Simulation summary

formula, symmetry, system, method, remark, result
Ni4FeCo3, Cm, -, DFT (PBEsol), -, theoretical band gap 0.0 eV
Pd2Pt3Ni2, I4mm, -, PET-OMat-S (machine-learned potential), without LO-TO splitting, highest zone-center phonon frequency 249 cm-1
CdLi2SiS2Se2, Cc, -, HSE06 hybrid DFT, -, onset of strong absorption (10 per μm) 4.114 eV; reflectance at 589 nm 15.45 %; refractive index at 589 nm 2.295; extinction coefficient at 589 nm 0.000; refractive index at 193 nm 2.358; extinction coefficient at 193 nm 1.302
Cd3GeS3Te, Amm2, -, DFT (PBEsol), -, volume 25 Å³/atom
Sn2Cr5V, P-4m2, using the VMo5Sn2 cell parameters, TM, doubtful, net magnetic moment 0.3 μB/atom
Al7Ag2Y3, R-3m, -, PET-MAD-S 1.6 (machine-learned potential), -, volume 19 Å³/atom
ordered MgHf0.5Zr0.5N2, P2/m, (001)-plane biaxial strain: -2%, MGGAC, -, hole mass (harmonic mean over directions) 0.500 m_e
Hf2CAs, P63/mmc, -, r2SCAN meta-GGA, -, formation energy -1.1 eV/atom